Simulation summary

Sc2AsSb (R-3m) was studied in PET-OMat-S (machine-learned potential), where its C44 equals 55.21 GPa, its Poisson's ratio from the Hill-averaged bulk and shear moduli equals 0.277, its longitudinal wave velocity of the polycrystalline aggregate equals 4.913 km s⁻¹, its shear sound speed (polycrystalline) equals 2.731 km s⁻¹ and its Debye temperature from elastic wave velocities equals 318.4 K.
Within BEEF-vdW, the Ta-Nb-Ni-Al compound TaNb₃Ni₁₆Al₄ (P4̄3m) (remark: doubtful: it includes the strain energy of another functional's geometry) is found to have a ΔH_f of -0.28 eV atom⁻¹.